First-principles data

Zn substituting for Fe in TaFePt2 [P4/mmm] (1 in 8) was studied in GGA-PBEsol, where its lattice constant a equals 3.812 Å, its lattice constant c equals 3.940 Å, its mean distance from the doped site to its 12 nearest neighbours equals 2.765 Å and its change in volume per atom equals 0.464 %.
Within r²SCAN, Ge6C [R3m] is found to have a lattice constant a of 3.818 Å and a lattice constant c of 65.70 Å.